Simulation summary

DFT-r2SCAN predicts that the 193Ir Mössbauer spectrum of rhombohedral Ca3Ni6IrB2 (R-3m, No. 166) has a δ(Ir) relative to metallic Ir of 1.25 mm/s.
DFT-r2SCAN gives the 193Ir Mössbauer spectrum of tetragonal BaIr4In2Ge4 (I-42m, No. 121) a δ(Ir) relative to metallic Ir of -0.39 mm/s.
DFT-r2SCAN predicts that the 193Ir Mössbauer spectrum of RbFeIrO6 (C2) has a δ(Ir) relative to metallic Ir of 1.60 mm/s.
DFT-r2SCAN predicts that the 193Ir Mössbauer spectrum of rhombohedral Ir2AuSn4 (R-3m, No. 166) has a δ(Ir) relative to metallic Ir of -0.10 mm/s.
DFT-r2SCAN gives the 193Ir Mössbauer spectrum of SrIr2Al5 (Immm) a δ(Ir) relative to metallic Ir of 1.32 mm/s.
DFT-r2SCAN predicts that the 193Ir Mössbauer spectrum of orthorhombic Y3Ir2Zn9 (Immm, No. 71) has a δ(Ir) relative to metallic Ir of -0.14 mm/s.
DFT-r2SCAN predicts that the 193Ir Mössbauer spectrum of rhombohedral KLi6IrO6 (R-3m, No. 166) has a δ(Ir) relative to metallic Ir of -0.11 mm/s.
DFT-r2SCAN predicts that the 193Ir Mössbauer spectrum of BaIrIn3 (I4mm) has a δ(Ir) relative to metallic Ir of -0.12 mm/s.